[001] symmetric tilt GB Σ25(710) of body-centred cubic Ta | r²SCAN (remark: not checked against measurements) | work of separation: 4.37 J/m²
Al (aluminum) [#225], Al-site Ta impurity at the 60° dislocation (b = 1/2⟨110⟩), 1/2⟨110⟩(111) slip system, dislocation line along ⟨110⟩, one defect every 8.5 Å along the dislocation | GGA-PBEsol | distance from Ta to its nearest atom (in the bulk): 2.8 Å | Löwdin charge of Ta (in the bulk): 0.02 e
one Ga atom on suspended single-layer 1T-PtS2 with a closest-spaced pair of V_S, one per face, adatom at its binding site | r2SCAN+rVV10 (remark: this method missed its lab check) | distance from the sheet's mid-plane: 2.25 Å
GaAs (gallium arsenide), Bi atom occupying a Ga lattice site, neutral charge state, defect density 1×10²⁰ cm⁻³ | PBEsol (partly with r2SCAN force constants) + T-matrix and Boltzmann transport (remark: the same calculation in r2SCAN missed its lab check; from a small supercell, whose images affect the defect strongly) | mean phonon-defect scattering rate (0.5 THz): 0.32 ns⁻¹ | mean phonon-defect scattering rate (1 THz): 52 ns⁻¹ | mean phonon-defect scattering rate (1.5 THz): 56 ns⁻¹ | mean phonon-defect scattering rate (2 THz): 63 ns⁻¹ | mean phonon-defect scattering rate (3 THz): 49 ns⁻¹ | mean phonon-defect scattering rate (4 THz): 19 ns⁻¹
gas-phase dissociation Mg(OMe)2⁺ → Mg(OMe) + OCH3⁺ (rearranged) | ωB97M-V//ωB97X-D3(BJ) (remark: not checked against measurements) | dissociation energy at 0 K: 2.04 eV
rutile TiO2 [P42/mnm], interstitial Ni | HSE (remark: a lower state may be missing; a further charge may be stable; this method missed its lab check) | highest stable charge: 4 e | lowest stable charge: 0.00 e
amorphous SiO2 with 4.1 OH per nm², reaction O-H* + Ru(EtCp)2 → O-Ru(EtCp)* + EtCpH (Ru(EtCp)2 = bis(ethylcyclopentadienyl)ruthenium) at a full inhibitor layer of butylphosphonic acid (bound by BuPO3H2 + OH* → PC4H10O3* + H2O; 3.4 per nm²), 1.45 nm² cell | ωB97M-V//r2SCAN+rVV10 (remark: not checked against measurements; from a constrained structure, not a true saddle; one patch of a glass that a learned potential made; the slab has a lower form) | transition-state energy (relative to the separated reactants): 6.88 eV | activation barrier (from the adsorbed state): 7.85 eV
reaction chd* → cyclo[CH2CHCHCHCHCH]* + H* on Ru(0001) precovered with 1.9 (EtCp) per nm², 1.59 nm² cell, chd: 1,3-cyclohexadiene | optB88-vdW//rev-vdW-DF2 (remark: the same calculation in rev-vdW-DF2 missed its lab check on clean surfaces' barriers; any barrier to entering the layer is left out) | energy of the transition state relative to the gas-phase reactant: -1.71 eV
gaseous MoOFCl, name: chlorofluorooxomolybdenum | CCSD(T)//ωB97X-D3(BJ) (remark: not checked against measurements) | vertical ionization energy: 9.65 eV | adiabatic ionization energy: 9.38 eV | vertical electron affinity: 1.81 eV | adiabatic electron affinity: 1.94 eV | anion vertical detachment energy: 1.98 eV
gaseous MnCl3, name: manganese trichloride | ωB97M-V//ωB97X-D3(BJ) (remark: not checked against measurements) | adiabatic ionization energy (the cation is rearranged): 10.28 eV | vertical electron affinity: 4.00 eV | adiabatic electron affinity: 4.75 eV | anion vertical detachment energy: 5.40 eV
(100) surface of HfF4, reaction Hf* + 4 F* + 4 H2(g) → Hf vacancy + HfH4(g) + 4 HF(g) at a top Hf atom (originally bonded to 6 F), 1.52 nm² surface cell | ωB97M-V//r2SCAN+rVV10 (remark: r2SCAN+rVV10 missed its lab check on which materials etch) | overall reaction energy per atom removed: 12.70 eV
Al(CH3)2Cl adsorbed on Al-terminated θ-CuAl2(001) precovered with 2.2 acac per nm², 1.83 nm² cell, acac: acetylacetonate | rev-vdW-DF2 (remark: the surface itself rearranges; the layer has a lower arrangement that the search missed) | shortest bond from adsorbate Cl to surface Al: 2.54 Å | longest Al-C bond length within the adsorbate: 1.97 Å | Al-Cl bond length within the adsorbate: 2.31 Å
Cu (copper) [#225], unsupported (110) film with a thickness of 1.77 nm, made, 14 monolayers, 300 K, transport along [1-10] | PBEsol on rescaled r2SCAN geometries (remark: not checked against measurements) | ballistic conductance per width (Fermi level shifted by -0.2 eV): 27.7 G₀/nm | ballistic conductance per width (Fermi level shifted by -0.1 eV): 27.3 G₀/nm | ballistic conductance per width (Fermi level shifted by +0.1 eV): 27.5 G₀/nm | ballistic conductance per width (Fermi level shifted by +0.2 eV): 27.6 G₀/nm
reaction CH3CH2OH* + Br* → CH3CH2O* + HBr* on the Mo(110) surface | harmonic transition-state theory on optB88-vdW//rev-vdW-DF2 (remark: the same calculation in rev-vdW-DF2 missed its lab check on barriers) | log10 of the forward rate constant in s⁻¹ (200 °C, per site at unit coverages): 0.7 | log10 of the forward rate constant in s⁻¹ (300 °C, per site at unit coverages): 2.8 | log10 of the forward rate constant in s⁻¹ (400 °C, per site at unit coverages): 4.2 | log10 of the backward rate constant in s⁻¹ (300 °C, per site at unit coverages): 9.5
one Mo atom on free-standing monolayer 1H-MoSe2 with two neighbouring empty Se columns | r2SCAN+rVV10 (remark: this method missed its lab check) | binding energy (at its deepest site, against the free atom, positive if bound): 4.83 eV | energy relative to the free atom (at the transition state for passing through): -3.91 eV | energy relative to bulk Mo (at its deepest site): 1.16 eV | energy relative to bulk Mo (at the transition state for passing through): 2.08 eV | energy relative to an adatom on the pristine sheet (at its deepest site): -3.86 eV | energy relative to an adatom on the pristine sheet (at the transition state for passing through): -2.94 eV
freestanding (011)-oriented antipolar Pbca HfO2 thin film with a thickness of 8 cation layers, clean slab, indexed to a 10.0 × 5.2 × 5.0 Å bulk cell | r2SCAN+rVV10 (remark: not checked against measurements) | surface energy (mean of both faces): 2.19 J/m² | energy relative to the bulk monoclinic (P21/c) phase: 640.8 meV per cation | energy of the crystal that it was cut from relative to the bulk monoclinic (P21/c) phase: 24.0 meV per cation | magnitude of the difference between its faces' vacuum levels: 0.00 eV
reaction MoOCl4* + SiH3* → MoOCl3* + SiH3Cl* on Mo/Si-terminated tetragonal MoSi2(110) | optB88-vdW//rev-vdW-DF2 (remark: this method puts whole depositions too far uphill) | reaction energy (each species adsorbed separately): -0.61 eV
non-crystalline Hf2Si2O5N2, reaction Si-N + H2O → Si-OH + H-N of one molecule with one Si-N bond, site-averaged over 3 representative bonds | rev-vdW-DF2 on r2SCAN+rVV10 geometries (remark: barely checked against measurements; a learned potential made the glass; probably about 0.2 eV too low, to judge by coupled cluster on molecules; the search is unsure in glasses with a metal; many such bonds gave no path; at some sites the attacked bond doesn't fully break; at some sites a higher saddle may lie on the way) | transition-state energy (relative to the free gas and the empty glass): 1.58 eV
one Ru adatom at the A step of Pt(111), the step with a square microfacet | GGA-PBEsol (remark: the same calculation in r2SCAN+rVV10 missed its lab check on metal adatoms; the adatom is metastable, as it's lower once it enters or rearranges the surface) | adsorption energy at the step's foot, from the free atom (negative if bound): -6.451 eV
amorphous InZnO_x (In/Zn = 1/1), O atom (bonded to 2 In and 2 Zn; 2.36 Å from the defect) at interstitial H (charge -1; as H on metal; nearest metals Zn at 1.6 Å, In at 2.1 Å, In at 2.3 Å, Zn at 2.6 Å and Zn at 3.1 Å) | r²SCAN (remark: not checked against measurements; a learned potential made the glass; usually not the lowest form at this charge; includes a lasting rearrangement of the glass; without the cell's charged background, about 0.2 eV higher per unit of positive charge; with the core hole its sign may differ) | initial-state O 1s binding-energy shift (relative to its element's mean in the defect-free film): 0.13 eV | initial-state O 1s binding-energy shift (relative to the same atom without the defect): -0.10 eV
gas-phase dissociative electron attachment e⁻ + GeMe3(SiMe3) → GeMe2(SiMe3) + CH3⁻ | ωB97M-V//ωB97X-D3(BJ) (remark: not checked against measurements) | thermochemical threshold energy at 0 K: 3.22 eV
Ag2ScAl [Fm-3m], (111) top surface, current along [10-1], single crystal with fully diffuse surfaces | r2SCAN + a Boltzmann size-effect model (remark: not checked against measurements; its bulk resistivity comes from a calculation that missed its lab check) | square-wire resistivity at 295 K (5 nm wide): 50.6 μΩ cm | square-wire resistivity at 295 K (10 nm wide): 33.3 μΩ cm | square-wire resistivity at 295 K (20 nm wide): 24.8 μΩ cm
bare W(100), one impact of a neutral 15 eV He atom, incident along the normal, on a line that passes 1.81 Å from W at the top and 1.89 Å from W at the top, slab at 0 K, depths below the host's highest atom, negative above it | r2SCAN molecular dynamics (remark: one trajectory, not a mean) | kinetic energy of the projectile (at 0.5 fs): 14.94 eV | kinetic energy of the projectile (at 2.9 fs): 14.81 eV | kinetic energy of the projectile (at 5.4 fs): 14.49 eV | kinetic energy of the projectile (at 7.8 fs): 13.80 eV | kinetic energy of the projectile (at 10.4 fs): 12.26 eV | kinetic energy of the projectile (at 13.2 fs): 10.14 eV
amorphous Al2O3 with 7.2 OH per nm², reaction O-H* + MoCl5 → O-MoCl4* + HCl at a full inhibitor layer of isopropanol (bound by iPrOH + OH* → C3H7O* + H2O; 3.6 per nm²), less one molecule per cell,, 1.11 nm² cell, gas at 10 Pa | transition-state theory on r2SCAN+rVV10 (remark: not checked against measurements; one patch of a glass that a learned potential made; the slab has a lower form; with estimated vibrations) | log10 of the net rate per site in s⁻¹, ignoring competing reactions (250 °C): -0.4 | log10 of the net rate per site in s⁻¹, ignoring competing reactions (400 °C): -0.9 | log10 of the net rate per site in s⁻¹, ignoring competing reactions (550 °C): -1.1